Calculated properties

compound & case & theory & remark & excess stress per surface in the direction of the 5.00 Å cell edge (positive values tensile) [N/m] & excess in-plane normal force per unit width per face perpendicular to the 5.00 Å cell edge (positive in tension) [N/m] & absolute in-plane excess shear stress per surface parallel to the 5.00 Å cell edge [N/m] \\
\hline
a free-standing (100) film of 8 cation layers cut from tetragonal (P42/nmc) HfO2 & indexed on a 3.6 × 3.6 × 5.2 Å cell, at -3% biaxial strain, bare & r2SCAN+rVV10 & not checked against measurements; the film left that phase as it relaxed, and what it became depends on the search & 4.66 & 17.73 & 0.01 \\